Simulation summary

With rev-vdW-DF2, we obtain for MoReSe4 in P-6m2 a volume of 20.3 Å³/atom.